First-principles data

1. M-phase (P21/c) HfO2 (010) film with 6 layers of metal ions and vacuum on both sides, with 2 adsorbed H2O per face in a 26 Å² surface unit cell: PBEsol on r2SCAN+rVV10 geometries (remark: not checked against measurements; sensitive to the arrangement of H) magnitude of the vacuum-level step across the film 0.00 eV